Formula, Symmetry, System, Functional, Mean density of states in a window of roughly ±0.2 eV centred on E_F [states/eV per atom]
Au2CaIn2(100) surface, "I4/mmm, no. 139", film thickness 8.6 Å, r2SCAN+D3(BJ)-ATM, 0.577
rutile tungsten(IV) oxide, -, -, GGA-PBEsol, 0.265